First-principles data

Compound & Symmetry & Case & Theory & Remark & Magnetic moment per atom [μB per atom] \\
\hline
Ta2VO6 & C2/m, no. 12 & (010) slab, 3.7 Å thick & r2SCAN+rVV10 & - & 0.33 \\
Sc5CoGa4 & P4/mmm, no. 123 & (110) slab, 6.8 Å thick & HSE06 & doubtful & 0.07 \\
Ba2PoMnO6 & Fm-3m & (110) surface, 11.6 Å film & vdW-DF-C09 & not the ground state & 0.30 \\
Ti3Fe4Ga & P4/mmm, no. 123 & (110) slab, 4.1 Å thick & PBEsol+SOC & doubtful & 0.51 \\
U2Pt2In & P42/mnm, no. 136 & (100) slab, 14.8 Å thick & LDA & - & 0.47 \\
PdNiCu & I4mm, no. 107 & (110) slab, 5.6 Å thick & r²SCAN & - & 0.38 \\
NbIr & - & (101) thin film, ~9 Å thick, outermost Nb replaced by Mn & HSE06 & - & 0.94 \\
EuH2 & Pnma & (001) surface, 6.9 Å film & PBEsol & - & 2.33 \\
VCu5 & P2/m, no. 10 & - & LDA & - & 0.34 \\
Sc2Fe2CSn2 & C2/m, no. 12 & - & PBEsol & - & 0.25 \\
SmAuBi2 & P4/nmm & - & mTASK & - & 1.46 \\
UBi2 & P4/nmm, no. 129 & - & PBEsol & not the ground state & 0.67 \\